DFT results

HSE06 ΔSCF gives an added Sn atom (bonded to 4 O at 2.09 to 2.44 Å; 6.7 Å into the amorphous InGaZn4O7 from the interface) at Sn on Zn's site with added H (charge +1; 6.2 Å into the amorphous InGaZn4O7 from the interface) in a stack of amorphous Al2O3 on amorphous InGaZn4O7 (remark: atoms' shifts narrowly missed their lab check; one small model of the interface; includes a wider rearrangement of the stack) a core-level Sn 3d5/2 binding energy (from the valence band maximum of amorphous InGaZn4O7, calibrated to one measured line) of 484.08 eV.
r²SCAN gives Ge migration by the vacancy mechanism in V2N (space group P-31m) (on V's site, paired with a vacancy of V) (remark: not checked against measurements; activation energies built on it missed their lab check) a migration barrier (within the (001) plane) of 3.28 eV, a upper bound on the migration barrier (in all three dimensions) of 3.36 eV and a top of the highest hop in which the guest moves (above the lowest guest-vacancy pair) of 3.28 eV.
HISS gives a •O=Al2 center near the interface of a-Al2O3 with single-layer MoS2 (1.2 Å into the amorphous Al2O3 from interface 1, total charge 0, reaction: O-H → bare O + H on a nearby anion) (remark: one path at one site in one model; the end is hardly a minimum; not checked against measurements) a reverse barrier of 0.05 eV and a reaction energy (final less initial state) of 0.12 eV.
PBEsol ΔSCF on HSE06 geometries gives an N atom (bonded to 4 Ga at 1.89 to 2.01 Å; 2.8 Å from the defect's centre; 1.4 Å into the GaN from the interface at the Ga face (0001) of GaN) at an O vacancy with added F (charge 0; spin moment 1 μB; 1.0 Å into the amorphous SiO2 from the interface at the Ga face (0001) of GaN) in a stack of GaN with SiO2 films on its polar faces (remark: atoms' shifts narrowly missed their lab check; one small model of the interface; the mean of any spin-split line) a core-level N 1s binding-energy shift (relative to the same atom without the defect) of 0.19 eV.
r2SCAN+rVV10//rev-vdW-DF2 gives Rh(acac)(CO)2 adsorbed on Rh(211) precovered with 7.9 NH per nm² (1.78 nm² cell, acac: acetylacetonate) (remark: the same calculation in rev-vdW-DF2 missed its lab check on clean surfaces; an adsorbed state may be short-lived; the slab's lower magnetic state isn't used; it binds differently on the clean surface) a change in adsorption energy from the clean surface (positive if weaker) of 2.51 eV.
PBEsol on r2SCAN geometries predicts that Au substituted at the Ta position in non-crystalline Ta39Al14N47 (sample mean, one value per site) (remark: not checked against measurements; a learned potential made the glass; some hops differ from the host atom's; some hops don't start from their lowest state; sites were chosen for an easy hop of the host's atom) has a binding energy to a neighbouring Ta vacancy (positive if they attract) of -0.23 eV and an activation energy of the vacancy hop relative to Ta's own (barrier difference less binding) of -0.71 eV.
r2SCAN+rVV10 predicts that diamond(100)-(2×1), with one H on each dimer atom, after replacing 4.0 H per nm² by Cl (surface area of 1.01 nm² per cell) has a mean Bader charge before the modification (surface C bonded to 1 Cl of the added atoms) of 0.01 e, a mean Bader charge after the modification (surface C bonded to 1 Cl of the added atoms) of 0.10 e, a mean length of the intact back bonds to C before the modification (surface C bonded to 1 Cl of the added atoms) of 1.566 Å and a mean length of the intact back bonds to C after the modification (surface C bonded to 1 Cl of the added atoms) of 1.563 Å.
transition-state theory on r2SCAN+rVV10 predicts that one H2O molecule in CaMgSi2O6 glass (at one cell's bottleneck, in a ring of 3 Ca, 1 Mg, 2 Si and 6 O atoms, centred 1.14 Å from the nearest atom of the undisturbed glass, closest contact H to O 1.37 Å) (remark: not checked against measurements; a learned potential made the glass; bonds of the glass change; for the intact gas, which may also react with the glass; a lower path may be missing; uncertain by an order of magnitude or more; a real film may be far more permeable) has a log10 of the permeability in mol/(m s Pa) (that cell's, dilute gas, 200 °C) of -30.5, a log10 of the permeability in mol/(m s Pa) (that cell's, dilute gas, 400 °C) of -26.2 and a log10 of the permeability in mol/(m s Pa) (that cell's, dilute gas, 900 °C) of -21.7.
PBEsol ΔSCF on r2SCAN geometries gives an O atom (bonded to 3 Hf at 2.07 to 2.16 Å; 4.0 Å from the defect's centre; 4.4 Å into the monoclinic HfO2(010) from the electrode's outer plane) at C on O's site (1.4 Å outside the electrode's outer plane) in a stack of m-HfO2(010) between W(110) electrodes (remark: atoms' shifts narrowly missed their lab check; one small model of the interface; atoms move off their sites) a core-level O 1s binding-energy shift (relative to the same atom without the defect) of -0.13 eV, an initial-state part of the O 1s shift (relative to the same atom without the defect) of -0.13 eV and a final-state (screening) part of the O 1s shift (relative to the same atom without the defect) of 0.00 eV.
r2SCAN+rVV10//rev-vdW-DF2 gives the H2/RhAl(110) adsorption system (Al/Rh-terminated, 3.0 N(CH3)2/nm² preadsorbed) (in-plane cell area 1.01 nm²) (remark: the same calculation in rev-vdW-DF2 missed its lab check on clean surfaces; it may split as it lands) an adsorption energy (negative if bound) of -0.48 eV and a change in adsorption energy from the clean surface (positive if weaker) of 0.23 eV.
r2SCAN+rVV10 gives Zn/Si co-substituted GaN in the layered hexagonal phase, kept flat, with cation-site fractions of 8.33% and 8.33%, respectively (Ga40Zn4Si4N48 SQS supercell, one configuration, coherent with wurtzite (0001) at -2% biaxial strain) an effective coordination number of Ga of 3.2, a mean bond length of Ga of 1.837 Å, an effective coordination number of Zn of 3.0, a mean bond length of Zn of 1.872 Å, an effective coordination number of Si of 3.3 and a mean bond length of Si of 1.706 Å.
r2SCAN ΔSCF on r2SCAN+rVV10 geometries predicts that an O atom (bonded to O, and to Ge of the surface; one of 2 alike) of intact adsorbed O3 on bare Ge(100) p(2×2) surface with tilted dimers (adsorbed at an areal density of 0.78/nm²) (remark: at best metastable, as a reacted form is lower; less sure, as electrons probably drifted into a level that the hole pulls down) has a core-level O 1s binding energy (from the vacuum level of the adsorbate-free surface, calibrated to one measured line) of 536.05 eV.
r²SCAN gives a Zn atom (bonded to 4 O; 2.54 Å from the defect) at an O vacancy with one H 3.6 Å away (charge -1; as H on metal; the missing O was bonded to 2 In, 1 Ga and 1 Zn; the metals nearest to the vacant site are Zn at 1.8 Å, In at 1.8 Å, Zn at 2.5 Å, In at 2.7 Å and In at 3.5 Å) in amorphous multicomponent oxide with In, Ga and Zn cations in a mole ratio of 4:1:1 (remark: not checked against measurements; a learned potential made the glass; it may ionize in a larger cell; metals trap two of the electrons, and in HSE06 such forms are almost never as stable as charge +1; without the cell's charged background, about 0.2 eV higher per unit of positive charge; with the core hole its sign may differ) an initial-state Zn 1s binding-energy shift (relative to its element's mean in the defect-free film) of 0.59 eV and an initial-state Zn 1s binding-energy shift (relative to the same atom without the defect) of 0.42 eV.
r2SCAN on r2SCAN+rVV10 geometries gives reacted WF6 (split into F5W (on Ga and O) and F (on Ga)) on bare β-Ga2O3 (010) surface (adsorbed at an areal density of 0.73/nm²) (remark: the surface is metastable, as it has a lower form; other products may be lower) a shift of the vacuum level by the adsorbate (relative to the adsorbate-free surface) of 0.84 eV.
r2SCAN ΔSCF on r2SCAN+rVV10 geometries predicts that a C atom (in C12H10Co2O6; bonded to O and Co; one of 4 alike) of reacted dicobalt hexacarbonyl tert-butylacetylene (rearranged) on bare monoclinic HfO2(-111) (coverage 0.76 per nm²) (remark: not checked against measurements; other products may be lower; less sure, as electrons probably drifted into a level that the hole pulls down) has a core-level C 1s binding-energy shift (relative to C bonded to O and Co in gaseous CCTBA, a mean over 6 such atoms) of 0.08 eV and a final-state (screening) part of the C 1s shift (relative to C bonded to O and Co in gaseous CCTBA, a mean over 6 such atoms) of -0.91 eV.
LAK on r2SCAN geometries gives Zn2SnO4 (P4122) with Ta on 12.5% of the Zn sites (3.1×10²¹ cm⁻³) (periodic array of neutral dopants, site beside 6 O, at the undoped r2SCAN lattice, site symmetry 1, no spin-orbit coupling) (remark: not checked against measurements) a calculated band gap of the undoped host of 2.266 eV.
LDA on r2SCAN+rVV10 geometries predicts that a T-phase (P42/nmc) ZrO2 (101) film with 6 layers of metal ions and vacuum on both sides (Miller indices based on a 3.6 × 3.6 × 5.2 Å unit cell, unpassivated, 2 In_Zr + 1 V_O per 45 Å² cell, In in the first subsurface cation layer) (remark: not checked against measurements) has a solution energy (taking up bixbyite In2O3 and giving off monoclinic ZrO2) of 0.363 eV per In and a change on doping in the vacuum-level step (face near the dopants minus far face) of -0.83 eV.
optB88-vdW//rev-vdW-DF2 predicts that TaF5 adsorbed on the CH3-precovered Si-terminated TaSi2(10-12) surface (6.5 CH3/nm²) (in-plane cell area 1.53 nm²) (remark: a rough estimate, and no saddle) has an energy to press the molecule through the layer, relative to the gas of 0.41 eV.
HSE predicts that a vacant N site near the interface of Si3N4 on both polar faces of Al0.25Ga0.75N (5.9 Å into Al0.25Ga0.75N from interface 2, N-polarity (000-1) face of Al0.25Ga0.75N touching Si3N4, 2 bonds to Al and 2 to Ga) (remark: one site in one model; shallow levels aren't counted) has a stable charge with the Fermi level at the VBM of Al0.25Ga0.75N of 1 e and a stable charge with the Fermi level at the CBM of Al0.25Ga0.75N of -1 e.
ωB97X-D3(BJ) gives gaseous S(NEtMe)2 (name: bis(ethylmethylamido)sulfur) a zero-point energy of 6.114 eV.
rev-vdW-DF2 gives an ordered monolayer of the carboxylic acid C7H5F9O2 (R-COOH → RCOO* + H*, R = 1H,1H,2H,2H-perfluorohexyl, H* on a surface anion) on adsorbate-free rutile-type TiO2(110) (packing density 2.09 molecules/nm², 2 per supercell) (remark: not checked against measurements; sensitive to the slab's thickness) a reaction energy per molecule (from the uncoated surface and the gas, negative if favourable) of -2.27 eV and a reaction energy per area (from the uncoated surface and the gas, negative if favourable) of -4.7 eV/nm².
HSE06-D3(BJ) on r2SCAN+rVV10 geometries gives a single Cl atom on freestanding graphene with one C monovacancy (remark: r2SCAN+rVV10 missed the one such barrier measured; partly strain, at r2SCAN+rVV10's lattice constant) an energy relative to an adatom on the pristine sheet (at the transition state for passing through) of 1.64 eV.
transition-state theory on RPBE//r2SCAN+rVV10 gives the reaction AsH3(g) + CH3* → AsH2* + CH4(g) (exchange with a surface group; the molecule's H atom bonds to the surface group's C atom, and the rest of the molecule stays on the surface) at a surface In atom on otherwise adsorbate-free InP(110) surface (P-H at a neighbouring site, 1.47 nm² periodic surface cell) (remark: not checked against measurements) a log10 of the rate of crossing the barrier in s⁻¹ (from the gas at 1 Torr, per free site, 400 °C) of -5.2, a log10 of the rate of crossing the barrier in s⁻¹ (from the gas at 1 Torr, per free site, 550 °C) of -3.9 and a log10 of the rate of crossing the barrier in s⁻¹ (from the gas at 1 Torr, per free site, 700 °C) of -3.0.
r²SCAN gives an In atom (bonded to 6 O; 3.68 Å from the defect) at an O vacancy holding one H (charge +1; as H on metal; the missing O was bonded to 2 Ga and 1 Zn; nearest metals Ga at 1.9 Å, Ga at 1.9 Å, Zn at 2.3 Å, Zn at 3.6 Å and Zn at 3.7 Å) in amorphous multicomponent oxide with In, Ga and Zn cations in a mole ratio of 1:4:1 (remark: such values missed their lab check, which had only other elements; a learned potential made the glass) a quadrupole coupling C_Q of ¹¹⁵In of -94 MHz and a field-gradient asymmetry η of 0.60.